First-principles data

[PBEsol] C2HfNb, (11-20) thin film, parent-cubic {110} orientation, thickness of about 8 Å, with replacement of the outermost niobium by tantalum: density of states N(E) averaged over approximately E_F ± 0.2 eV = 0.298 states/eV per atom
[HSEsol] (010) Al2As3In surface in Imm2, t_film = 18.7 Å: E_vac − E_CBM = 4.13 eV
[PBEsol] AlCu3In2O6, (100) thin film, ca. 14 Å thick, in the ordered crystal's own setting, outermost O sites occupied by Se: average nearest-neighbour interatomic distance = 1.942 Å, thickness t measured between outermost atomic centres = 15.05 Å, nearest-neighbor distance between a substituted site and the rest of the film = 2.227 Å
[PBE] ordered PdGe0.5Si0.5 in Pmc21: atomic volume = 15.8 Å^3/atom
[PBE+D4] Al2NP in R3m, neutral Va_P, 28-atom supercell, referenced to the pure elements (remark: doubtful: it includes the strain energy of another functional's geometry): formation enthalpy = 1.06 eV
[r²SCAN] LiO3W in R-3c: heat of formation = -2.27 eV atom⁻¹
[AM05] Zr2N2O, (001) film, about 8 Å thick (on the ordered crystal's own axes), with S for the outermost O: WF = 4.50 eV
[PBE+D3(BJ)] MoS2Se2Ti in P3m1, Bi_Se (site 1 of 4), 1 out of 12: lattice parameter a = 3.293 Å, unit cell dimension c = 24.67 Å, doped-site bond distance d_avg, averaged over the 3 nearest neighbours = 2.882 Å, relative change in volume per atom = 1.282 %